compound  case  theory  remark  Ge 3d5/2 BE (vs. E$_{vac}$ of the adsorbate-free surface, one-point calibration to experiment) [eV]  ΔE$_{B}$(Ge 3d5/2) relative to the substrate line [eV]
Ge(100)-(2×1), with one OH and one H on each dimer, and every OH on the same side of the row  surface Ge atom (bonded to H and 3 Ge; 1.6 Å below the adsorbate-free surface's top heavy atom) beside reacted SiH2Cl2 (split into Cl2H2OSi (with OH from the slab, with no bond to the surface) and H (on Ge)), coverage 0.78 per nm²  PBEsol ΔSCF on r2SCAN+rVV10 geometries  its lab check passed, but had no case like this; a 3p hole stands in for the 3d one; other products may be lower  33.97  0.10